InAlP2:Ge (P-4m2, [Ge] = 3.4×10²⁰ cm⁻³, 3.12% of Al sites), chemically ordered alloy, periodic neutral impurities, r2SCAN lattice of the undoped host, spin-orbit coupling neglected by TASK on r2SCAN geometries (remark: not checked against measurements) => calculated mean energy of the minority-spin Ge s level in the gap (above the valence band edge) 2.30 eV, calculated bottom of the minority-spin Ge s level in the gap (above the valence band edge) 2.11 eV, calculated top of the minority-spin Ge s level in the gap (above the valence band edge) 2.37 eV, filling of the minority-spin Ge s level in the gap 1 %, share on Ge of the minority-spin Ge s level in the gap 30 %